Computed values

At the r2SCAN+U+rVV10 level, RbAgMoBr6 (C2/c) shows a Br 4p PDOS per atom integrated over occupied states of 5.4 and a Br 4p-band center vs. VBM (occupied states) of -1.93 eV. At the r2SCAN+rVV10 level, K3Tb2ErS6 (C2/m) shows a K 3p PDOS per atom integrated over occupied states of 6.0, a K 3p-band center vs. VBM (occupied states) of -12.74 eV, a Tb 5d PDOS per atom integrated over occupied states of 1.8, an Er 5d PDOS per atom integrated over occupied states of 1.8, a S 3p PDOS per atom integrated over occupied states of 4.9 and a S 3p-band center vs. VBM (occupied states) of -1.47 eV. According to r2SCAN+U, NiCr3(OH)6Cl2 (R-3m) has a H 1s PDOS per atom integrated over occupied states of 0.3, a H 1s-band center vs. VBM (occupied states) of -8.08 eV, a Cl 3p PDOS per atom integrated over occupied states of 5.6 and a Cl 3p-band center vs. VBM (occupied states) of -3.73 eV. According to r²SCAN, ScCrCo2Sb2 (Pmn21) has a Sc 3d PDOS per atom integrated over occupied states of 2.0, a mean energy of the filled scandium 3d states measured from the Fermi level of -1.98 eV, a Cr 3d PDOS per atom integrated over occupied states of 5.0, a mean energy of the filled chromium 3d states measured from the Fermi level of -1.99 eV, a Co 3d PDOS per atom integrated over occupied states of 8.0 and a mean energy of the filled cobalt 3d states measured from the Fermi level of -1.72 eV. According to r²SCAN, LiLa3GeS7 (P63) has a La 5d PDOS per atom integrated over occupied states of 1.7, a La 4f PDOS per atom integrated over occupied states of 0.2, a La 4f-band center vs. VBM (occupied states) of -1.36 eV, a Ge 4s PDOS per atom integrated over occupied states of 1.2, a Ge 4s-band center vs. VBM (occupied states) of -9.96 eV and a Ge 4p PDOS per atom integrated over occupied states of 2.2. According to r2SCAN+rVV10, RbLiPbCl4 (P21/m) has a Rb 4p PDOS per atom integrated over occupied states of 6.0, a Rb 4p-band center vs. VBM (occupied states) of -8.87 eV, a Pb 6s PDOS per atom integrated over occupied states of 2.0, a Pb 6s-band center vs. VBM (occupied states) of -5.77 eV, a Pb 6p PDOS per atom integrated over occupied states of 1.2 and a Cl 3p PDOS per atom integrated over occupied states of 5.6. According to r²SCAN, ZnAuF6 (R-3) has a Zn 3d PDOS per atom integrated over occupied states of 9.9, a Zn 3d-band center vs. VBM (occupied states) of -4.14 eV, an Au 5d PDOS per atom integrated over occupied states of 8.3, an Au 5d-band center vs. VBM (occupied states) of -4.76 eV, a F 2p PDOS per atom integrated over occupied states of 5.6 and a F 2p-band center vs. VBM (occupied states) of -3.56 eV. According to r2SCAN+rVV10, chalcopyrite LiInTe2 (I-42d) has an In 5s PDOS per atom integrated over occupied states of 1.1, an In 5s-band center vs. VBM (occupied states) of -5.60 eV, an In 5p PDOS per atom integrated over occupied states of 1.7, a Te 5s PDOS per atom integrated over occupied states of 1.7, a Te 5s-band center vs. VBM (occupied states) of -10.31 eV and a Te 5p PDOS per atom integrated over occupied states of 4.6.